First-principles data

We ran r2SCAN+U on Li₂CaUCl₈ [P-1, #2] and found that its valence-band effective DOS at 300 K is 9.4e+20 per cm³, its energy separation to the next valence band of the same spin is 0.02 eV and its energy spacing ΔE between the α- and β-spin valence-band tops is 0.92 eV.
When Ba₃FeGe₅O₁₄ [C2, #5] is calculated with r2SCAN+U, the valence-band effective DOS at 300 K is 5e+20 per cm³, the energy separation to the next valence band of the same spin is 2.30 eV and the energy spacing ΔE between the α- and β-spin valence-band tops is 1.29 eV.
When CoFeAlO₄ [P4₁, #76] is calculated with r2SCAN+U, the valence-band effective DOS at 300 K is 3.8e+20 per cm³, the energy separation to the next valence band of the same spin is 0.00 eV and the energy spacing ΔE between the α- and β-spin valence-band tops is 0.02 eV.
When GeNb3(PO4)6 [R3] is calculated with r2SCAN, the valence-band effective DOS at 300 K is 3.9e+20 per cm³.
When CsNpVI₆ [P312, #149] is calculated with r2SCAN+U+rVV10, the valence-band effective DOS at 300 K is 3.1e+20 per cm³, the energy separation to the next valence band of the same spin is 0.00 eV and the energy spacing ΔE between the α- and β-spin valence-band tops is 0.39 eV.
We ran r2SCAN+U on Na3MnCl6 [P21/c] and found that its valence-band effective DOS at 300 K is 5.3e+20 per cm³, its energy separation to the next valence band of the same spin is 0.00 eV and its energy spacing ΔE between the α- and β-spin valence-band tops is 0.51 eV.
We ran r2SCAN+U on NiMnIn₂O₆ [P2₁/c, #14] and found that its valence-band effective DOS at 300 K is 4.4e+19 per cm³, its energy separation to the next valence band of the same spin is 0.00 eV and its energy spacing ΔE between the α- and β-spin valence-band tops is 0.64 eV.
When C₂₈H₁₈Br₄CuF₂N₂O₂ [C2, #5] is calculated with r2SCAN+rVV10, the valence-band effective DOS at 300 K is 8.2e+20 per cm³, the energy separation to the next valence band of the same spin is 0.05 eV and the energy spacing ΔE between the α- and β-spin valence-band tops is 0.02 eV.
We ran r2SCAN on Er₂CuGe₄O₁₂ [P-1, #2] and found that its valence-band effective DOS at 300 K is 2e+20 per cm³, its energy separation to the next valence band of the same spin is 0.45 eV and its energy spacing ΔE between the α- and β-spin valence-band tops is 0.20 eV.
We ran r2SCAN+U on Sm4Mo4O11 [Pbam] and found that its valence-band effective DOS at 300 K is 6.2e+20 per cm³, its energy separation to the next valence band of the same spin is 0.00 eV and its energy spacing ΔE between the α- and β-spin valence-band tops is 0.01 eV.
We ran r2SCAN on olivine NaYbGeO₄ and found that its valence-band effective DOS at 300 K is 1.5e+20 per cm³, its energy separation to the next valence band of the same spin is 0.00 eV and its energy spacing ΔE between the α- and β-spin valence-band tops is 0.40 eV.
When La7OsBr12 [R-3] is calculated with r2SCAN+rVV10, the valence-band effective DOS at 300 K is 1.8e+20 per cm³, the energy separation to the next valence band of the same spin is 0.03 eV and the energy spacing ΔE between the α- and β-spin valence-band tops is 0.01 eV.
We ran r2SCAN+rVV10 on HgU₂I₆ [P-31m, #162] and found that its valence-band effective DOS at 300 K is 6.9e+20 per cm³, its energy separation to the next valence band of the same spin is 0.00 eV and its energy spacing ΔE between the α- and β-spin valence-band tops is 0.66 eV.
When CoGaCr₂O₆ [R3, #146] is calculated with r2SCAN+U, the valence-band effective DOS at 300 K is 9e+20 per cm³, the energy separation to the next valence band of the same spin is 0.03 eV and the energy spacing ΔE between the α- and β-spin valence-band tops is 0.90 eV.
When K₃Tl₃CrBr₈ [C2/m, #12] is calculated with r2SCAN+U+rVV10, the valence-band effective DOS at 300 K is 2.4e+20 per cm³, the energy separation to the next valence band of the same spin is 0.72 eV and the energy spacing ΔE between the α- and β-spin valence-band tops is 0.96 eV.
When C₂₄H₃₂N₂NiO₁₀ [P-1, #2] is calculated with r2SCAN+rVV10, the valence-band effective DOS at 300 K is 4.3e+20 per cm³, the energy separation to the next valence band of the same spin is 0.11 eV and the energy spacing ΔE between the α- and β-spin valence-band tops is 0.17 eV.
When K₂CuVCl₆ [C2, #5] is calculated with r2SCAN+U+rVV10, the valence-band effective DOS at 300 K is 3.9e+20 per cm³, the energy separation to the next valence band of the same spin is 0.19 eV and the energy spacing ΔE between the α- and β-spin valence-band tops is 0.18 eV.
When Na₃Mg₂NpO₆ [C2/m, #12] is calculated with r2SCAN, the valence-band effective DOS at 300 K is 1.1e+21 per cm³, the energy separation to the next valence band of the same spin is 0.52 eV and the energy spacing ΔE between the α- and β-spin valence-band tops is 1.94 eV.
When copper(II) hexafluorotitanate [I4/mmm, #139] is calculated with r2SCAN, the valence-band effective DOS at 300 K is 3.1e+20 per cm³, the energy separation to the next valence band of the same spin is 1.04 eV and the energy spacing ΔE between the α- and β-spin valence-band tops is 0.84 eV.
When CsIn₂NpI₆ [R3, #146] is calculated with r2SCAN+rVV10, the valence-band effective DOS at 300 K is 7.1e+18 per cm³, the energy separation to the next valence band of the same spin is 0.21 eV and the energy spacing ΔE between the α- and β-spin valence-band tops is 0.14 eV.
When LiTlNpSe₃ [Cmcm, #63] is calculated with r2SCAN+rVV10, the valence-band effective DOS at 300 K is 1e+20 per cm³, the energy separation to the next valence band of the same spin is 0.00 eV and the energy spacing ΔE between the α- and β-spin valence-band tops is 0.18 eV.
We ran r2SCAN on Am2Hf2O7 [Fd-3m] and found that its valence-band effective DOS at 300 K is 5.9e+20 per cm³, its energy separation to the next valence band of the same spin is 0.00 eV and its energy spacing ΔE between the α- and β-spin valence-band tops is 2.18 eV.
When KPaVO₅ [C2/c, #15] is calculated with r2SCAN, the valence-band effective DOS at 300 K is 4.4e+20 per cm³, the energy separation to the next valence band of the same spin is 0.00 eV and the energy spacing ΔE between the α- and β-spin valence-band tops is 2.92 eV.
We ran r2SCAN+rVV10 on CsNp2Cl6 [C2/m] and found that its valence-band effective DOS at 300 K is 1.6e+20 per cm³ and its energy separation to the next valence band of the same spin is 0.85 eV.